Simulation summary

- gaseous Se(OiPr)2, name: diisopropoxoselenium: ωB97M-V//ωB97X-D3(BJ) E(cation, optimized) − E(cation, neutral geometry) -0.54 eV
- gaseous NbF5(NMe3), name: pentafluoro(trimethylamine)niobium: ωB97M-V//ωB97X-D3(BJ) E_cation(relaxed, weakly bound fragments) − E_cation(neutral geometry) -2.27 eV, anion relaxation energy (E_relaxed − E_neutral geometry) -0.73 eV